Simulation summary

## zirconium disilicide (space group Cmcm), F trapped at a vacancy of Si, the lowest of the inequivalent Si sites, F next to 2 Zr and 3 Si, including the vacancy's formation, F taken from HF with release of H2, removed Si referred to the pure element
r2SCAN+rVV10 on rescaled r2SCAN geometries results
remark: not checked against measurements
solution energy without ZPE correction: 0.83 eV
heat of solution with the ZPE correction calculated in r2SCAN: 0.77 eV

## bare Ru(0001), band of the antisymmetric deformation of CH3 bonded to three Ru (6 modes per cell) at the reacting site after the step AlMe2* → AlMe* + Me* (earlier: AlMe3 monomer dissociates at its bond to Me), 1.0 nm² cell
r2SCAN+rVV10 results
remark: such values missed their lab check in r2SCAN+rVV10; one Me had left the Al atom beforehand, which the equation doesn't show; the product may have lower forms
lower end of the band's harmonic frequency range: 1309 cm-1
highest harmonic normal-mode frequency within the band: 1333 cm-1

## amorphous SiOCN with 11 at.% H (Si40O40N18C10H14 model), reaction Si-N + HBr → Si-Br + H-N of one molecule with one Si-N bond, at one 1.74 Å bond picked as typical, with the attacked Si bonded to 3 O and 1 N, and the leaving N to 1 H and 2 Si at angles of 107° and 139° to the bond
r2SCAN+rVV10 results
remark: the glass is a bond-switching model
zero-point energy correction to the pre-reaction complex energy (relative to the free gas and the empty glass): 0.05 eV

## NH2 adsorbed on α-quartz SiO2(0001) with 9.7 F per nm², coverage 0.70 per nm², intact
ωB97M-V//r2SCAN+rVV10 results
remark: not checked against measurements
ΔE_ads (negative means binding): -0.37 eV

## ordered Mg0.5Zn0.5Se (space group P-4m2), Bi_Zn, an ordered alloy, with the pure elements as reservoirs
r2SCAN+rVV10 with HSE06 band edges results
remark: not checked against measurements
ΔH_f (E_F = E_VBM + E_g/2): 1.94 eV
equilibrium charge state for a mid-gap Fermi level: 1 e

## ordered Hf0.5Zr0.5O2 (space group Pc), V_O–Si_Hf pair, on the O site with 2 Hf + 1 Zr neighbours at a mean 2.11 Å, net spin 1 μB at charge -1 and 0 μB at charge -2
r2SCAN results
remark: it has rearranged away from the named sites; such energies were too low in their lab check
vertical photoionization energy for electron emission from charge state -2: 1.37 eV

## amorphous InGaZnO_x (In/Ga/Zn molar ratio 5/1/3), O atom (bonded to 2 In and 1 Ga at 1.83 to 2.18 Å), defect-free, quenched sample 5
r2SCAN with semicore states results
remark: such values missed their lab check; a learned potential made the glass
¹⁷O C_Q: 5.37 MHz

## wurtzite aluminium nitride (space group P6_3mc), Zn_Al–Hf_Al pair, charge +1, spin 1/2, about Cs symmetry, nucleus: Al with 4 N at 1.87 to 1.90 Å, 1.9 Å from the atom with the most spin, mean of 2 alike
PBEsol on HSE06 geometries results
aluminum-27 nuclear quadrupole coupling eQV_zz/h: 4.23 MHz
net spin within the atom's Voronoi cell: 0.000 electrons

## W/o-Hf0.5Zr0.5O2/W stack in short circuit ((001)-oriented Pca2_1 film, (110)-oriented metal), 8 cation planes thick, ordered alloy, bcc W strained to fit the film, abrupt single-domain model, polarization counted from cubic fluorite, polarized from bottom to top, with one added H atom in the top electrode, one per 79 Å², neutral cell, planes counted from the interface that the polarization points away from
r2SCAN+rVV10 results
remark: not checked against measurements
out-of-plane polar cation–anion displacement in cation layer 2: 0.29 Å
out-of-plane polar cation–anion displacement in cation layer 3: 0.31 Å
out-of-plane polar cation–anion displacement in cation layer 4: 0.31 Å
out-of-plane polar cation–anion displacement in cation layer 5: 0.31 Å
out-of-plane polar cation–anion displacement in cation layer 6: 0.32 Å
out-of-plane polar cation–anion displacement in cation layer 7: 0.32 Å

## reaction SiH3CH3* → CH3* + SiH3* on Si-terminated PtSi(011) (axes b < a < c) precovered with 15.8 Si per nm², 1.58 nm² cell
harmonic transition-state theory on rev-vdW-DF2 results
remark: this method missed its lab check on clean surfaces' barriers; the surface itself rearranges; the layer rearranges into a lower form than its reference; the search may have missed a lower arrangement of the layer
log10 of the reverse rate constant in s⁻¹ at 300 °C, per site at unit coverages: -14.5

## cubic yttrium(III) oxide (space group Ia-3), H_i–Hf_Y pair, charge -1, spin 1/2, on the Y site with 6 O at a mean 2.28 Å, about C1 symmetry, nucleus: Hf with 6 O at 2.06 to 2.14 Å, part of the defect, 3.52 Å from the atom with the most spin
HSE06 results
remark: hardly checked against measurements for such a metal; the isotropic part lacks core polarization
¹⁷⁷Hf A-tensor eigenvalue of smallest magnitude: 13.2 MHz
¹⁷⁷Hf principal hyperfine coupling constant (middle by magnitude): 13.3 MHz
largest-magnitude principal value of the ¹⁷⁷Hf hyperfine tensor: 13.8 MHz

## tetragonal SrTiO3(001) in a reconstructed, hydroxylated SrO-terminated form with OH shared between two Sr and lattice OH, after Br substitution of 1.7 OH nm⁻², 1.21 nm² cell
r2SCAN+rVV10 results
number of cleaved back bonds in the supercell: 0

## theta-aluminium oxide, Si_Al–Si_Al pair, charge -1, spin 1/2, on the Al site with 4 O at a mean 1.77 Å and the Al site with 6 O at a mean 1.93 Å, about Cs symmetry, nucleus: O with 1 Si at 1.70 Å and 2 Al at 1.82 to 1.88 Å, 1.7 Å from the atom with the most spin, mean of 2 alike
HSE06 results
remark: this charge is never the stable one
smallest-magnitude principal value of the ¹⁷O hyperfine tensor: -84.5 MHz
¹⁷O A-tensor eigenvalue of intermediate magnitude: -85.5 MHz
largest-magnitude principal value of the ¹⁷O hyperfine tensor: -120 MHz
core correction A_1c to the ¹⁷O Fermi-contact hyperfine coupling: 7.62 MHz

## free-standing brookite TiO2(010) slab with 6 cation layers, indexed on a 9.2 × 5.4 × 5.1 Å cell, with 2 H2O taken up on each face per 47 Å² cell
PBEsol on r2SCAN+rVV10 geometries results
remark: the same calculation in r2SCAN+rVV10 missed its lab check
γ_surf (mean of both faces, relative to the crystal and free H2O at 0 K): 0.14 J m-2
total-energy change on adsorption per H2O added to the pristine slab (negative if stabilizing): -1.188 eV

## Ta diffusion along the Σ5(210)[001] STGB in fcc Ir
PBEsol results
remark: the same calculation in r2SCAN missed its lab check
activation energy for diffusion along [001] (including any defect formation energy): 3.17 eV
activation energy for diffusion along [1-20] (including any defect formation energy): 3.23 eV
minimum activation energy over directions, referenced to bulk diffusion: -1.56 eV
activation energy of the triple product sδD_gb minus that of bulk diffusion (easiest direction): -1.74 eV

## the gas-phase ligand exchange ScHBr2 + AlH3 → ScH2Br + AlH2Br
collision-limit rate theory on PW6B95-D3(BJ)//ωB97X-D3(BJ) results
remark: not checked against measurements; no saddle was found, and the real rate may be far lower; the pair may be trapped as a complex
decadic logarithm of an upper limit on the reaction rate constant in cm³ per molecule per second at 100 °C in the high-pressure limit: -18.4
decadic logarithm of an upper limit on the reaction rate constant in cm³ per molecule per second at 200 °C in the high-pressure limit: -16.2
decadic logarithm of an upper limit on the reaction rate constant in cm³ per molecule per second at 300 °C in the high-pressure limit: -14.8
decadic logarithm of an upper limit on the reaction rate constant in cm³ per molecule per second at 400 °C in the high-pressure limit: -13.8

## Ge(100)-(2×1) saturated with coadsorbed OH and H (one of each per dimer, OH in a same-side arrangement along the row), etch step (*Ge)2(*GeH)Ge(OH) + HCl(g) → (*Ge)(*GeH)GeCl(OH) + *GeH (HCl breaking the Ge-Ge back bond), at the Ge that starts bonded to O at 1.80, Ge at 2.44, Ge at 2.45 and Ge at 2.52 Å, whose 2.45 Å bond breaks, 1.28 nm² cell
HSE06-D3(BJ)//r2SCAN+rVV10 results
remark: its k-points omit Γ, so the gap may be too wide; the saddle covers only a later part of the step
theoretical HOMO–LUMO gap of the thin slab at the transition state, including surface states: 1.67 eV

## amorphous oxide of In and Ga in the atomic ratio 2:1, O atom (neighbours Ga at 1.88 Å (which has 5 O), Ga at 1.91 Å (5 O), In at 2.20 Å (6 O), In at 2.46 Å (6 O)), defect-free, quenched sample 7, 1 eV broadening, energy scale calibrated to ZnO's measured peak
r2SCAN with half a core hole results
remark: not checked against measurements; a learned potential made the glass
oxygen K-edge photoabsorption cross section at peak 1 of 3: 1.10 Mb
σ_peak (O K-edge, 2nd of 3 peaks): 0.84 Mb
peak absorption cross section σ_peak at the oxygen K edge (3rd peak out of 3): 0.80 Mb

## monoclinic ZrO2 (space group P21/c), Ge on Zr's site next to N on O's site, charge +1, at a 3-fold site of O, C1 symmetry, local vibrational mode: the only one, mainly a stretch of O-N
r2SCAN results
remark: its lab check passed, but had no case like this
harmonic vibrational frequency: 860 cm-1
localised-mode wavenumber in the harmonic approximation for ¹⁵N rather than ¹⁴N on the defect's N site: 845 cm-1
harmonic vibrational frequency with ¹⁸O substituted for ¹⁶O at an O site 1.49 Å from the defect N atom: 839 cm-1

## amorphous InGaZnO_x (In/Ga/Zn molar ratio 2/1/3), O atom (bonded to 1 In, 1 Ga and 2 Zn; 3.19 Å from the defect) at an O vacancy holding one H (charge -1; as H on metal; the missing O was bonded to 1 In and 3 Zn; nearest metals Zn at 2.0 Å, Zn at 2.2 Å, In at 2.2 Å, Zn at 2.4 Å and Zn at 3.2 Å)
r2SCAN results
remark: such values missed their lab check; a learned potential made the glass; it may ionize in a larger cell; metals trap two of the electrons, and in HSE06 such forms are almost never as stable as charge +1
¹⁷O C_Q: 4.48 MHz
EFG asymmetry parameter η: 0.50

## gallium(III) arsenide (space group F-43m), Bi on As's site at the As core of the 30° Shockley partial, Burgers vector 1/6⟨112⟩, line along ⟨110⟩, glide plane (111), core structure: glide set, with its core atoms paired along the line, one defect per 16.0 Å of line
r2SCAN results
remark: not checked against measurements
charge transition level ε(0/-2) at the dislocation core, relative to the bulk VBM: 0.60 eV

## amorphous oxide of In and Zn in the atomic ratio 1:2, Zn atom (bonded to 4 O; 3.44 Å from the defect) at interstitial H (charge -1; as H on metal; nearest metals Zn at 1.6 Å, Zn at 1.8 Å, Zn at 2.5 Å, In at 2.9 Å and Zn at 3.3 Å)
HSE06 on r2SCAN geometries results
remark: such values missed their lab check; a learned potential made the glass; usually not the lowest form at this charge
electric quadrupole interaction constant C_Q(⁶⁷Zn): 20.5 MHz

## silylation channel of the gas-phase NbI5 + SiHCl3 reaction leading to Nb(SiCl3)I4 + HI
ωB97M-V//ωB97X-D3(BJ) results
remark: not checked against measurements
enthalpy change from reactants to products at 298 K: 74.8 kJ mol⁻¹
Gibbs free energy change for the reaction at 100 °C and 1 bar: 84.6 kJ mol⁻¹
Gibbs free energy change for the reaction at 200 °C and 1 bar: 87.8 kJ mol⁻¹
Gibbs free energy change for the reaction at 300 °C and 1 bar: 90.9 kJ mol⁻¹
Gibbs free energy change for the reaction at 400 °C and 1 bar: 94.0 kJ mol⁻¹

## amorphous InGaZnO4 with 6.9 OH per nm², band of the O-H stretch of weakly hydrogen-bonded OH bonded to Ga and In (one mode per cell) at the reacting site after the step O-H* + Si(OEt)4 → O-Si(OEt)3* + EtOH, 1.2 nm² cell
rev-vdW-DF2 results
remark: not checked against measurements; one small patch, and a learned potential made the glass; the product may have lower forms
IR intensity per cell from the dynamic dipole normal to the surface: 22 km/mol

## amorphous oxide of In and Zn in the atomic ratio 2:1, In atom (with a share of the trapped electrons; neighbours O at 2.14, 2.15 and 2.22 Å; nearest metal Zn at 2.69 Å; 3.23 Å from the defect) at an O vacancy holding one H (charge -1; as H on metal; the missing O was bonded to 2 In and 2 Zn; nearest metals Zn at 2.1 Å, Zn at 2.2 Å, In at 2.5 Å, In at 2.5 Å and In at 3.2 Å)
HSE06 ΔSCF on r2SCAN geometries results
remark: not checked against measurements; a learned potential made the glass; the structure isn't a minimum in HSE06; it may ionize in a larger cell; metals trap two of the electrons, and in HSE06 such forms are almost never as stable as charge +1; includes a lasting rearrangement of the glass; without the cell's charged background, about 0.2 eV higher per unit of positive charge
XPS chemical shift ΔE_b of the In 3d level relative to its mean in the defect-free film: -0.25 eV

## aqueous conversion of [Co(CH2N5)(OH)(H2O)4]⁺ (octahedral, singlet, ligand bound by 1 ring N) to [Co(CH3N5)(OH)2(H2O)3]⁺ (octahedral, singlet, ligand bound by 1 ring N, protonated at ring N), balanced by liquid water; ligand, in any protonation state: 5-aminotetrazolate
ωB97M-V/SMD//B3LYP-D4 with no outer waters results
remark: not checked against measurements; a structure keeps a stray imaginary mode
ΔG⦵ at 25 °C: 2.5 kJ mol⁻¹

## rock-salt MgO with 2 Nb for Mg and 6 Li for Mg in 16 formula units, lowest arrangement found, stress-free, space group Fmmm, pseudocubic axes a ≤ b ≤ c
PBEsol results
remark: the same calculation in r2SCAN+rVV10 missed its lab check
soft phonon frequency for polarization along a: 168 cm-1
soft-mode wavenumber along b: 195 cm-1
soft-mode wavenumber along c: 195 cm-1
soft-mode fraction of the ionic dielectric constant along a: 0.23
soft-mode fraction of the ionic dielectric constant along b: 0.15
fraction of the c-axis ionic permittivity due to the soft mode: 0.15

## wurtzite AlN co-doped with Mg (8.33% of cation sites) and Zr (8.33% of cation sites), (0001) film at -3% biaxial strain, one quasi-random Al40Mg4Zr4N48 cell, uniform polarization reversal through the layered hexagonal structure
r2SCAN+rVV10 results
remark: not checked against measurements
polarization reversal barrier: 557.3 meV per formula unit
total energy change on polarization reversal with the dopant configuration frozen: 6.7 meV per formula unit
ferroelectric polarization P_s along c, half of the total reversal 2P_s: 140.4 μC cm⁻²

## diamond-structure Si (Fd-3m) in which S replaces 0.781% of the atoms (N_S = 3.9×10²⁰ cm⁻³), periodic array of neutral dopants, at the undoped r2SCAN lattice, no spin-orbit coupling
HSE06 on r2SCAN geometries results
remark: not checked against measurements; its carriers are neither clearly free nor bound
VBM shift upon doping, with host-core alignment: -0.042 eV
Bloch spectral weight of the VB edge: 97 %
fraction of the valence band edge state on sulfur: 0.6 %

## AuAl2 (space group Fm-3m), Cr migration by the vacancy mechanism, on Al's site, paired with a vacancy of Al, rich limits set by the pure elements or spontaneous vacancies, ignoring other compounds
optB86b-vdW on r2SCAN geometries results
remark: the same calculation in r2SCAN missed its lab check; diffusion in real samples may be far faster
E_a for diffusion, equilibrium c_v, Au-rich: 2.07 eV
E_a for diffusion, equilibrium c_v, Al-rich: 2.73 eV

## SnS2 (space group P-3m1), cleavage on the (0001) plane, 1T polytype, cut between atomic planes 3.03 Å apart, with S outermost on both sides
r2SCAN+rVV10 results
remark: on a k-mesh that may miss the band edges
theoretical energy gap E_g with the separation across the cleavage plane rigidly increased by 0.15 Å: 1.78 eV
theoretical energy gap E_g with the separation across the cleavage plane rigidly increased by 0.3 Å: 1.80 eV
theoretical energy gap E_g with the separation across the cleavage plane rigidly increased by 0.45 Å: 1.82 eV
theoretical energy gap E_g with the separation across the cleavage plane rigidly increased by 0.6 Å: 1.83 eV
theoretical energy gap E_g with the separation across the cleavage plane rigidly increased by 0.74 Å: 1.84 eV
theoretical energy gap E_g with the separation across the cleavage plane rigidly increased by 0.8 Å: 1.85 eV

## a single Sn adatom at an A step (with a square microfacet) of Re(0001)
transition-state theory on RPBE with r2SCAN+rVV10's prefactor results
remark: the same calculation in r2SCAN+rVV10 missed its lab check on barriers
Γ_edge per path for hops along the step foot at 25 °C: 2100 s⁻¹
Γ_edge per path for hops along the step foot at 100 °C: 140000 s⁻¹
Γ_edge per path for hops along the step foot at 250 °C: 1.7e+07 s⁻¹
Γ_edge per path for hops along the step foot at 400 °C: 2.5e+08 s⁻¹